DFT results

[DFT-HSE06] Na2SrBe2F8 (R-3m, no. 166), +3.6% shear strain between [11-20] and [1-100]: computed smallest direct gap = 9.510 eV, energy relative to the unstrained cell = -3.611 meV/atom, shear stress = 0.498 GPa
[DFT (LDA)] BaGe3Te4 (Pm), +1.5% biaxial strain in the (100) plane, other dimensions held: computed smallest direct gap = 0.610 eV
[DFT-PBEsol] HgZnO2 (R-3m, no. 166), -0.8% biaxial strain in the (10-10) plane (remark: doubtful: a label or description may not fit the structure that was computed): computed smallest direct gap = 0.791 eV
[r2SCANh] arsenic pentachloride (C2/m, no. 12): computed smallest direct gap = 2.232 eV
[DFT-HSE06] Sr3Lu4O9 (R3, no. 146): computed smallest direct gap = 4.992 eV
[GW (G₀W₀@PBE)] magnesium zirconate (P4mm, no. 99): computed smallest direct gap = 3.907 eV
[r2SCAN0] Sr2CaI6 (C2/m): computed smallest direct gap = 5.858 eV
[DFT-HSE06] CaPbTl2Se2Br2 (R3m, no. 160): computed smallest direct gap = 1.917 eV